DFT results

r2SCAN run on single Ti atom adsorbed on the fcc Ir(100) surface in each periodic cell, surface unit cell of area 118 Å² finished: mean Ir–Ti bond distance across the interface between added atoms and substrate = 2.67 Å